Simulation summary

HSE06 on r2SCAN+rVV10 geometries predicts that monolayer PtSe2 supported by a polar CuBiP2Se6 monolayer (commensurate √3×√3/1×1 stack, 30° relative rotation, matching strain applied to the polar layer, its dipole moment directed towards PtSe2, which faces its copper side) (remark: not checked against measurements) has a conduction band edge difference (PtSe2 minus polar layer) of -0.712 eV and a lowest conduction-band energy of PtSe2 referred to the vacuum on the polar-layer side of the heterostructure of -4.341 eV.